DFT results

a shorted capacitor of polar (Pca21) Hf0.5Zr0.5O2 (001) between Mo(110) electrodes, 8 cation planes thick, ordered alloy, bcc Mo strained to fit the film, single domain, polarization counted from cubic fluorite, with In in place of all the outermost cations and 1/2 O removed for each outermost cation at its top interface, polarized away from the top interface, at the interface that the polarization points toward; r²SCAN+rVV10 (remark: not checked against measurements; an interface reacted; the film reconstructed here); number of contacts per unit area between film Zr and electrode Mo atoms 13.9 per nm²; smallest interatomic separation between film-side Zr and electrode-side Mo 2.84 angstrom; average Zr–Mo contact length (Zr in the film, Mo in the electrode) 3.25 angstrom